Simulation summary

According to PBEsol on HSE06 geometries, C on Al's site next to Ca on Al's site in α-Al2O3 [R-3c] (charge -1, spin 1/2, about C1 symmetry, nucleus: Al with 6 O at 1.83 to 1.97 Å, 2.7 Å from the atom with the most spin) (remark: the isotropic part lacks core polarization) has an a<sub>iso</sub>(²⁷Al) of 40.0 MHz and a b(²⁷Al) = (A<sub>∥</sub> − A<sub>iso</sub>)/2 of 2.46 MHz.
According to RPBE//rev-vdW-DF2, adsorbed H<sub>2</sub>O<sub>2</sub> on Rh(111) with preadsorbed CO at 9.9 per nm² (1.01 nm² cell) (remark: the same calculation in rev-vdW-DF2 missed its lab check on clean surfaces) has an adsorption energy E<sub>ads</sub> (negative = bound) of 0.35 eV.
At the optB86b-vdW level, an antiparallel bilayer of CdI2-type ZnBr2 on ZrS2 in AbC AcB stacking (sites lettered from the bottom, anions in capitals, strained to a common lattice) (remark: not checked against measurements; sensitive to the choice of valence shells) shows an interlayer distance between facing atomic planes of 3.097 angstrom.
According to hybrid DFT (HSE06), the complex formed by a zinc atom occupying a gallium lattice site and a zinc atom occupying a gallium lattice site in 3C-gallium phosphide (charge -1, spin 1/2, about C2v symmetry, nucleus: P with 4 Ga at 2.36 to 2.38 Å, 7.7 Å from the atom with the most spin, mean of 2 alike) (remark: probably depends on the cell's size; the isotropic part lacks core polarization) has a ³¹P A-tensor principal component of least magnitude of -1.44 MHz, a ³¹P A-tensor principal component of second-largest magnitude of -1.85 MHz and a ³¹P principal hyperfine coupling constant (largest in magnitude) of 32.7 MHz.
At the ωB97X-D3(BJ) level, the gas-phase protolysis Al(CH3)2Cl + CH3C(O)OH → Al(CH3C(O)O)(CH3)2 + HCl shows an activation entropy ΔS‡ at 298 K and 1 bar for the singlet pathway from isolated reactants of -170.3 J/(mol K) and a ΔZPE‡ (singlet, relative to separated reactants) of -6.3 kJ/mol.
At the rev-vdW-DF2//r2SCAN+rVV10 level, the reaction Zr(NH2)4* → Zr(NH2)4(g) at the added Zr atom (originally bonded to 6 F) on β-ZrF<sub>4</sub>(100) with one added ZrF<sub>4</sub> unit (1.54 nm² cell) (remark: not checked against measurements; a state may be metastable) shows an etch product desorption energy of 3.21 eV.
At the r2SCAN+rVV10 level, an orthorhombic (Pca2_1) HfO<sub>2</sub>(001) ferroelectric capacitor with Ir(110) electrodes at zero bias (8 cation planes thick, fcc Ir strained to fit the film, abrupt single-domain model, polarization counted from cubic fluorite, polarized from bottom to top, with one O moved from the film's outermost layer into the electrode at the bottom interface, one per 79 Å², neutral cell, planes counted from the interface that the polarization points away from) (remark: not checked against measurements) shows a DOS at the Fermi level in cation layer 7 of 0.0054 per eV per cation and a DOS at the Fermi level in cation layer 8 of 0.10 per eV per cation.
According to rev-vdW-DF2, the reaction Ti(CH3)Cp2* → TiCp2* + CH3* on Si/Ti-terminated C54-TiSi2(131) (axes a < b < c) (remark: this method missed its lab check; an adsorbate's ring lies on the surface, and has nearly left its metal) has a barrier height from the adsorbed reactant to the transition state of 0.66 eV.
At the rev-vdW-DF2//r2SCAN+rVV10 level, the reaction AsH2* → AsH* + H* (decomposition of an adsorbed fragment; the group's H moves to a surface As atom that is three or more bonds from its site) at two bonded surface atoms (In-AsH2 and As-H) on otherwise clean InAs(110) surface (1.57 nm² cell) (remark: not checked against measurements; the surface rearranged as it relaxed) shows an E<sub>rxn</sub> of 0.79 eV and an E<sub>rxn</sub> to the product, at the best site located of 1.21 eV.
At the hybrid DFT (HSE06) level, a sodium atom occupying a gallium lattice site in zinc-blende gallium arsenide [F-43m] (in its lowest form at each charge) (remark: the spin is unsure) shows a lowest principal elastic dipole moment at charge 0 (positive sign: defect expands the lattice) of 5.0 eV, a second-largest principal component of the elastic dipole tensor for charge state 0 (positive if the defect expands the lattice) of 6.3 eV and an elastic dipole tensor, max. principal value (q = 0, > 0 for expansion) of 8.1 eV.
At the HSE06 ΔSCF on r2SCAN+rVV10 geometries level, a surface Cu atom (bonded to H and O, and to Si of the adsorbate; 0.6 Å below the adsorbate-free surface's top heavy atom) beside reacted SiH4 (split into SiH3 (on Cu and O) and H (on Cu)) on bare (111) face of Cu<sub>2</sub>O (coverage 0.81 per nm²) (remark: its lab check passed, but had no case like this; another termination may be more stable; the surface is metastable, as it has a lower form; includes a rearrangement of the slab; other products may be lower; less sure for a transition metal in a compound) shows a Cu 2p3/2 CLS relative to the substrate component of 0.75 eV.
At the G0W0@ωB97X-D3(BJ)//ωB97X-D3(BJ) level, gaseous RuF(CO)4 (name: tetracarbonylfluororuthenium) (remark: not checked against measurements) shows a binding energy of occupied level 7, counted from the highest, with levels of like energy grouped of 12.2 eV, a binding energy of occupied level 8, counted from the highest, with levels of like energy grouped of 12.6 eV, a binding energy of occupied level 9, counted from the highest, with levels of like energy grouped of 12.8 eV, a binding energy of occupied level 10, counted from the highest, with levels of like energy grouped of 15.2 eV, a binding energy of occupied level 11, counted from the highest, with levels of like energy grouped of 16.3 eV and a binding energy of occupied level 12, counted from the highest, with levels of like energy grouped of 16.5 eV.
According to r2SCAN+rVV10//rev-vdW-DF2, the reaction CH3C(CH)CH3* → CH3CCH3* + CH* on Mo/Si-terminated tetragonal MoSi2(110) (remark: the same calculation in rev-vdW-DF2 missed its lab check; the barrier may be too low, as DFT didn't follow the whole path) has a barrier height from the adsorbed reactant to the transition state of 0.67 eV.
At the r2SCAN on HSE06 geometries level, a vanadium atom occupying a tin lattice site in cassiterite (tin dioxide) (charge 0, spin 1/2, about D2h symmetry, nucleus: O with 3 Sn at 2.05 to 2.06 Å, 3.63 Å from the atom with the most spin, mean of 4 alike) shows an oxygen-17 quadrupole coupling constant (QCC) of 6.49 MHz and an atomic spin population (Voronoi partitioning) of 0.000 electrons.
At the DFT (r2SCAN) level, a Si dangling bond (backed by two N and one O) with added SH near the interface of Si4O5N2 on Si(001) (4.1 Å into the amorphous Si4O5N2 from interface 1) (remark: one site in one model; the site was built around H, so may be tight; a lower structure may be missing; not checked against measurements) shows an E<sub>bind</sub> (>0 = bound) relative to free SH•, charge 0 before and after of 1.22 eV, an E<sub>b</sub>(SH) relative to the isolated SH radical, E<sub>b</sub> > 0 if bound, E<sub>F</sub> = E<sub>V</sub> of Si of 1.22 eV, an energy released on binding a free SH radical, Fermi level at the middle of the Si band gap of 1.22 eV and a ΔE<sub>b</sub> (positive if bound) vs. free •SH, E<sub>F</sub> = E<sub>c</sub> of Si of 1.22 eV.
According to DFT (r2SCAN), an excess Co atom in non-crystalline La<sub>2</sub>Hf<sub>2</sub>O<sub>7</sub> (charge +2, mean over cells' lowest sites) (remark: this method missed its lab check; a learned potential made the glass) has a shortest interatomic distance from Co of 1.92 angstrom.
According to DLPNO-CCSD(T)/CBS//B3LYP-D4 plus ωB97M-V/SMD solvation, the aqueous cleavage of the Si-Si bond of Si(SiH3)F2-SiH3 (a cluster model of silicon) by OH⁻ (no further explicit waters, etchant at 1 mol/L, associative path) (remark: this method missed its lab check; no saddle was found, so a constrained structure stands in for it; with so few waters the separated reactants lie too high, so the etchant seems too reactive) has an activation free energy from the separated reactants to the first transition state (Si–O bond formation) at 25 °C of 20.4 kJ/mol.
At the r2SCAN+rVV10 level, a surface Co atom (bonded to 9 Co, and to C of the adsorbate; 0.1 Å above the adsorbate-free surface's top heavy atom; one of 3 alike) beside reacted COS (split into CO (on Co) and S (on Co)) on clean Co(0001) (coverage 1.19 per nm²) (remark: other products may be lower) shows a smallest bond length d(Co–Co) of 2.45 angstrom, a maximum bond distance r<sub>max</sub>(Co–Co) of 2.49 angstrom and a Co–C(ads) bond length of 1.96 angstrom.
At the LAK on r2SCAN geometries level, a Ga atom (bonded to 4 O; 3.89 Å from the defect) at interstitial H (charge -1; as H on metal; nearest metals Ga at 1.7 Å, In at 1.9 Å, In at 2.4 Å, Ga at 2.9 Å and Ga at 3.4 Å) in amorphous In-Ga-O with In:Ga = 1:2 (remark: such values missed their lab check; a learned potential made the glass; usually not the lowest form at this charge; the sign means little, as η is near 1) shows a ⁷¹Ga QCC (C_Q) of -11.9 MHz.
At the DFT (r2SCAN) level, an arsenic atom occupying an oxygen lattice site in m-zirconia (on the O site with 3 Zr neighbours at a mean 2.09 Å, net spin 1 μB at charge +2 and 0 μB at charge +1) (remark: it has rearranged away from the named sites; one charge is never the lowest (negative U); the host also self-traps holes; such energies were too low in their lab check) shows a vertical transition energy for radiative hole capture, initial charge state +1 of 1.09 eV and an E<sub>opt</sub> (vertical), hole photoionization to the valence band from charge +2 of 2.88 eV.
At the hybrid DFT (HSE06) level, the complex formed by a calcium atom occupying a gallium lattice site and a scandium atom occupying a gallium lattice site in wurtzite gallium nitride (charge +1, spin 1, about Cs symmetry, nucleus: Sc with 4 N at 2.02 to 2.08 Å, part of the defect, 4.84 Å from the atom with the most spin) (remark: transition-metal guests' couplings missed their lab check) shows a smallest-magnitude principal value of the ⁴⁵Sc hyperfine tensor of -0.02 MHz, a ⁴⁵Sc A-tensor principal component of intermediate magnitude of -0.19 MHz, a scandium-45 principal hyperfine parameter of greatest magnitude of -0.37 MHz and a core-polarisation contribution to A<sub>iso</sub>(⁴⁵Sc) of -0.03 MHz.
At the binary-encounter-Bethe (BEB) theory on G0W0 levels//ωB97X-D3(BJ) level, gaseous SiH(NH2)3 (name: triaminosilane) (remark: this method missed its lab check) shows a peak electron-impact total ionization cross section (TICS) of 12.1 Å².
According to hybrid DFT (HSE06), the complex formed by a fluorine atom occupying an oxygen lattice site and a nitrogen atom occupying an oxygen lattice site in hafnon (hafnium silicate) (charge -1, spin 1/2, about Cs symmetry, nucleus: O with 1 Si at 1.65 Å and 2 Hf at 2.08 to 2.25 Å, 1.65 Å from the atom with the most spin, mean of 2 alike) (remark: this charge is never the stable one; the sign means little, as η is near 1) has an oxygen-17 quadrupole coupling constant (QCC) of 2.74 MHz and an asymmetry of the EFG tensor of 0.92.
According to transition-state theory on RPBE//r2SCAN+rVV10, the etch step (*Ge)GeF3 + Br(g) → *Ge• + GeBrF3(g) (Br• breaking the last Ge-Ge back bond; once the site has reacted with 2 F2) on Ge(110) whose top-layer Ge atoms each carry one F (1.36 nm² cell) (remark: r2SCAN+rVV10 missed its lab check on barriers; semilocal DFT tends to lower or remove radicals' barriers; without the halogen atom's spin-orbit coupling) has a log10 of the rate in s⁻¹ at which a free site reacts over the barrier with the gas at 1 Torr, 25 °C of -3.6, a log10 of the rate in s⁻¹ at which a free site reacts over the barrier with the gas at 1 Torr, 250 °C of -0.3 and a log10 of the rate in s⁻¹ at which a free site reacts over the barrier with the gas at 1 Torr, 600 °C of 1.5.